DFT results

r2SCAN-D4//PBE0-D3(BJ) predicts that the gas-phase reaction InMe2(NHEt) → InMe2 + NHEt (remark: not checked against measurements) has a bond dissociation enthalpy, ΔH_298 of 264.8 kJ mol⁻¹. ωB97X-D3(BJ) predicts that the vapor-phase conversion of GaF3 and SiH3 into GaF2 and SiH3F by an abstraction mechanism has a Δ_rS(298 K, 1 bar) of 8.1 J/(mol K) and a zero-point energy difference (products minus reactants) of 8.7 kJ mol⁻¹. PBEsol on rescaled r2SCAN geometries predicts that one bromine atom captured by a single vacancy in Rh (rhodium metal) [Fm-3m] (remark: not checked against measurements; the small cell strains the interstitial, raising its energy) has a log₁₀ c_v for 50% Br trapping at 100 °C (c_v in vacancies per host atom) of -89.3, a log₁₀ c_v for 50% Br trapping at 400 °C (c_v in vacancies per host atom) of -50.3 and a log₁₀ c_v for 50% Br trapping at 800 °C (c_v in vacancies per host atom) of -32.2. PBE0-D3(BJ)//ωB97X-D3(BJ) predicts that the gas-phase DEA reaction MoH2Cl4 + e⁻ → MoH2Cl3⁻ + Cl (remark: not checked against measurements; the neutral has a lower form) has a 0 K thermochemical threshold energy of -0.65 eV. DFT (LDA) predicts that wurtzite Al0.75Sc0.25N with 8.33% Gd on the cation sublattice (stress-free, one quasi-random Al32Sc12Gd4N48 cell, single domain) (remark: not checked against measurements) has a piezoelectric constant e33 of 2.57 C m⁻², a piezoelectric constant e31 of -0.77 C m⁻², a piezoelectric constant e15 of -0.34 C m⁻² and an e31,eff of a substrate-clamped thin film of -2.37 C m⁻². r2SCAN+rVV10 predicts that the reaction N(surface) + 3/2 Br2(g) → 3 Br(surface) + 1/2 N2(g) on initially bare AlN(10-10), after replacing 3.2 N per nm² by 3 Br each (0.93 nm² cell) (remark: not checked against measurements; a rebuilt layer, which a real surface needn't reach) has a mean energy of reaction for building up this coverage from zero of -4.51 eV. B2GP-PLYP-D3(BJ)//ωB97X-D3(BJ) gives the gas-phase dissociative electron attachment e⁻ + MoCp2(NH2)2 → MoCp2(NH2)⁻ + NH2 (remark: not checked against measurements) a 0 K thermochemical threshold energy of 1.44 eV. PBE0-D3(BJ) gives the gas-phase reaction SnCl4(NH2Me) → SnCl4 + MeNH2 a Sn-L bond length in the reactant (L = leaving ligand, bound through N) of 2.327 Å, a total Mayer-Wiberg bond order to the leaving ligand of 0.36, a relaxed force constant (1/compliance constant) of the scissile bond of 79 N/m, a Bader fragment charge of the leaving ligand before dissociation of 0.15 e and a non-ZPE-corrected dissociation energy to fragments in their unrelaxed geometries of 136 kJ mol⁻¹.